Simulation summary

| Compound | Space group | System | Method | Remark | Result |
|---|---|---|---|---|---|
| conversion of adsorbed Rh(CH3)(CO)2 and adsorbed hydrogen into adsorbed Rh(CO)2 and adsorbed CH4 on Al/Rh-terminated RhAl(110) | - | - | rev-vdW-DF2 | this method missed its lab check | barrier height from the separately adsorbed reactants 0.83 eV |
| CH2CH* dissociation into CH2* and CH* on Ru(10-15) | - | - | rev-vdW-DF2 | not checked against measurements | ΔE of reaction with adsorbates at infinite separation -0.39 eV |
| amorphous InGaZnO4 (cooled at 270 K/ps) | - | O atom (bonded to 1 In and 2 Ga; to 2 Ga and 1 Zn without the defect; 2.66 Å from the defect) at interstitial H (charge +1; as a hydroxyl; nearest metals Ga at 2.4 Å, Zn at 2.4 Å, Zn at 2.6 Å, Zn at 2.9 Å and Zn at 3.2 Å) | LAK on r2SCAN geometries | such values missed their lab check; a learned potential made the glass | C_Q (e²qQ/h) of ¹⁷O 4.55 MHz |
| Al3Li intermetallic | Pm-3m, #221 | at stoichiometry | PBEsol + transition-state theory with r2SCAN vibrations | the same calculation in r2SCAN missed its lab check on diffusion in compounds; a lower path may exist | local Arrhenius slope at 300 °C, as an activation energy, of the net-transport (not tracer) diffusivity of Al 1.64 eV; base-10 logarithm of the net-transport diffusion coefficient of aluminum, as distinct from its tracer value, in cm²/s at 100 °C -23.3; base-10 logarithm of the net-transport diffusion coefficient of aluminum, as distinct from its tracer value, in cm²/s at 300 °C -15.6; base-10 logarithm of the net-transport diffusion coefficient of aluminum, as distinct from its tracer value, in cm²/s at 400 °C -13.5 |
| amorphous HfSiO4 network | - | reaction Si-O + H2 → Si-H + H-O of one molecule with one Si-O bond, a single typical 1.61 Å bond between the attacked Si (bound to 4 O) and the leaving O (bound to 2 Si, bond angle 136°) | transition-state theory on r2SCAN+rVV10 | not checked against measurements; a learned potential made the glass; the search is unsure in glasses with a metal; the highest of 2 saddles; the attacked bond doesn't fully break; a higher saddle may lie on the way; no tunnelling or back reaction | log10 of the rate constant in s⁻¹ from the pre-reaction complex at 400 °C -8.5; lg r at 400 °C (reaction frequency r per bond in s⁻¹, gas uptake equilibrated at 1 bar) -13.1; log10 of the rate constant in s⁻¹ from the pre-reaction complex at 900 °C -0.4; lg r at 900 °C (reaction frequency r per bond in s⁻¹, gas uptake equilibrated at 1 bar) -4.7 |
| monoclinic ZrO2 | P21/c | Re on Zr's site, net spin 1 μB at charge -4 and 0 μB at charge -5 | HSE06 + one-dimensional multiphonon theory | one charge is never the lowest (negative U); the repulsion is overstated; such values missed their lab check badly, and real capture can be far faster | σn (direct multiphonon, 300 K, q = -4) 1.9e-21 cm²; σn (direct multiphonon, 150 K, q = -4) 2.4e-23 cm²; σn (direct multiphonon, 450 K, q = -4) 1.4e-20 cm²; electron trapping coefficient at 300 K via direct multiphonon emission, trap charge state -4 prior to capture 1.2e-14 cm³/s; Eσ for electron capture near 300 K, initial charge state q = -4 0.14 eV |
| gas-phase dissociative ionization e⁻ + Si(iPr)F2 → SiF2 + iPr⁺ + 2 e⁻ | - | - | PBE0-D3(BJ)//ωB97X-D3(BJ) | not checked against measurements | 0 K thermochemical limit for the reaction 8.95 eV |
| H-terminated Si0.5Ge0.5(100)-(2×1) (one H per dimer atom) | - | C atom (in C3H9Si; bonded to 3 H and Si; one of 3 alike) of the adsorbed product of the step Si-H* + SiMe3(NMe2) → Si-SiMe3* + HNMe2, adsorbate coverage of 0.82 per nm² | HSE06 ΔSCF on r2SCAN+rVV10 geometries | its lab check passed, but had no case like this; one random arrangement of the alloy; the product may have lower forms | C 1s XPS binding energy referred to the vacuum level of the surface before adsorption and calibrated to a single measured peak 288.75 eV |
| amorphous SiO2 with 4.1 OH per nm² | - | reaction O-H* + MoO2Cl2 → O-MoO2Cl* + HCl at a full inhibitor layer of 2,2,6,6-tetramethyl-3,5-heptanedione (enol) (bound by Hthd + OH* → C11H19O2* + H2O; 1.4 per nm²), less one molecule per cell,, 1.45 nm² cell, gas at 10 Pa | transition-state theory on rev-vdW-DF2//r2SCAN+rVV10 | not checked against measurements; one patch of a glass that a learned potential made; the slab has a lower form; with estimated vibrations | Arrhenius Ea of the reaction from the adsorbed state at 400 °C 0.57 eV; log10 k_fwd (k_fwd in s⁻¹, adsorbed reactant) at 400 °C 8.9; log10 kr (reverse reaction, kr in s⁻¹) at 400 °C 9.9; Arrhenius activation energy for desorption of the gaseous product at 400 °C 0.39 eV; decadic logarithm of the rate constant for release of the gaseous product from the surface in s⁻¹ at 400 °C 12.8; decadic logarithm of the reaction probability per incident molecule at 400 °C -3.1 |
| Rh(CH3C(O)CHC(CH2)O)(CO)2(a) → Rh(CO)2(a) + CH3C(O)CHC(CH2)O(a) on rhodium (211) | - | - | harmonic transition-state theory on RPBE//rev-vdW-DF2 | an earlier saddle may be higher | log₁₀ of the forward rate constant kf (s⁻¹) at 200 °C 5.4; log₁₀ of the forward rate constant kf (s⁻¹) at 300 °C 6.6; log₁₀ of the forward rate constant kf (s⁻¹) at 400 °C 7.4; log10 of the reverse reaction rate per site in s⁻¹ at unit coverages and 300 °C 3.8 |
| PtCl2(CO) + H2 → PtH2Cl2(CO) (gas phase, oxidative addition) | - | - | transition-state theory with Eckart tunneling on r2SCAN-D4//ωB97X-D3(BJ) | the same calculation in ωB97M-V missed its lab check on rates; overstated, as the saddle lies below the reactants; may be far slower at low pressure | log10 of the high-pressure-limit rate constant (cm³ molecule⁻¹ s⁻¹) at 100 °C -12.2; log10 of the high-pressure-limit rate constant (cm³ molecule⁻¹ s⁻¹) at 200 °C -12.0; log10 of the high-pressure-limit rate constant (cm³ molecule⁻¹ s⁻¹) at 300 °C -11.9; log10 of the high-pressure-limit rate constant (cm³ molecule⁻¹ s⁻¹) at 400 °C -11.8 |
| single gas-phase pair of neutral Se and Ba atoms | - | lowest-lying state found, unrestricted orbitals | scalar-relativistic CCSD(T) | unlike r2SCAN's | difference between the numbers of majority- and minority-spin electrons at 1.4 Å 0.00 |
| R-type 2L-WS2 in a sliding-induced stacking transition from AbA BcB to AbA CaC | - | compressed along the stacking direction at 4 GPa, stacking written bottom first, anions in caps | rev-vdW-DF2 | not checked against measurements; sensitive to the choice of valence shells | shear domain wall energy γDW from the Frenkel-Kontorova model 1.552 eV/nm; tensile DW energy (FK model) 2.466 eV/nm; tensile domain wall width (Frenkel-Kontorova model) 4.23 nm |
| CH2CH2OH on Br-precovered Mo(110) (5.3 Br/nm²) | - | lateral cell area: 1.12 nm² | RPBE//rev-vdW-DF2 | the same calculation in rev-vdW-DF2 missed its lab check on clean surfaces; the layer rearranges into a higher form than its reference, and a lower one may exist | energy of formation from CH4(g), H2O(g) and H2(g) 2.95 eV; change in adsorption energy relative to the clean surface (positive = weaker binding) 0.76 eV |
| free-standing (110) film of 12 cation layers cut from zinc blende (F-43m) AlN | - | hkl relative to a 4.4 Å × 4.4 Å × 4.4 Å cell, unpassivated | r2SCAN+rVV10 | not checked against measurements | mean cation–N bond length for 3-coordinate N at the surface 1.81 Å; mean Bader charge of 3-coordinate nitrogen at the surface -2.34 e |
| unsupported 5-cation-layer Hf0.5Zr0.5O2 (101) slab cleaved from the tetragonal P42/nmc phase | - | indexed on a 3.6 × 3.6 × 5.2 Å cell, Hf and Zr in alternate planes, in-plane lattice relaxed, with areas as cut, bare | LDA on r2SCAN+rVV10 geometries | not checked against measurements | E_surf (mean of both faces) 1.2 J/m2; total energy relative to the bulk m-phase (P21/c) 420.2 meV per cation; relative energy of the parent bulk polymorph, referenced to bulk monoclinic P21/c 84.7 meV per cation; absolute value of the vacuum-level discontinuity across the film 0.13 eV |